Computed values

Formula  Space group  Case  Method  Remark  Result
Se₃SnTe₅Ti₃  P3m1  -  r²SCAN+rVV10  -  DOS near E_F (about ±0.4 eV) 0.500 states/eV per atom
cobalt zinc boride (Co₃Zn₂B₂)  Cmmm  AFM, alternating (001) planes  r²SCAN  doubtful: the average over energy may be far from the value at the Fermi level itself, and can even change the other way  DOS near E_F (about ±0.4 eV) 0.481 states/eV per atom
Ti₇Sn₄ intermetallic  R-3m  -  r²SCAN  -  DOS near E_F (about ±0.4 eV) 0.972 states/eV per atom
Hf₆Co₄Cu₅Au intermetallic  Amm2  at a pressure of 16 GPa  r²SCAN+SOC  -  DOS near E_F (about ±0.4 eV) 0.651 states/eV per atom
TaSn2PtS8  P2/m  +0.5% biaxial strain in the (001) plane  rev-vdW-DF2  doubtful: the average over energy may be far from the value at the Fermi level itself, and can even change the other way  DOS near E_F (about ±0.4 eV) 0.247 states/eV per atom
lanthanum copper oxide (La₂Cu₂O₅)  Pbam  -0.8% (100) biaxial strain  HSE  -  DOS near E_F (about ±0.4 eV) 0.178 states/eV per atom; elastic strain energy 0.786 meV atom⁻¹; mean biaxial stress (tension positive) -1.209 GPa
palladium indium mercury selenide (Pd₁₀InHgSe₂)  I4/mmm  -  GGA-PBEsol  -  DOS near E_F (about ±0.4 eV) 0.362 states/eV per atom
iron indium silicide (Fe₂InSi)  P4/mmm  FM spin arrangement  TM  -  DOS near E_F (about ±0.4 eV) 0.904 states/eV per atom; spin polarisation near the Fermi level -43.07 %; largest atomic spin magnetic moment 0.807 Bohr magnetons
CoNi7B4  Amm2  -1% uniaxial strain along [001]  r²SCAN  -  DOS near E_F (about ±0.4 eV) 0.617 states/eV per atom; spin polarisation near the Fermi level -12.02 %; largest atomic spin magnetic moment 1.241 Bohr magnetons
BBiCu₂Se₄  Ama2  -  GGA-PBEsol  -  DOS near E_F (about ±0.4 eV) 0.207 states/eV per atom
lead cadmium tin telluride (Pb₂CdSnTe₄)  Cccm  under uniaxial strain of +0.8% in the [100] direction  GGA-PBEsol  -  DOS near E_F (about ±0.4 eV) 0.135 states/eV per atom; elastic strain energy 0.278 meV atom⁻¹; uniaxial normal stress (compression negative) 0.392 GPa
Pd₈Sn₃ intermetallic  C2/m  under uniaxial strain of +4.5% in the [100] direction  MVS  doubtful: the average over energy may be far from the value at the Fermi level itself, and can even change the other way  DOS near E_F (about ±0.4 eV) 0.408 states/eV per atom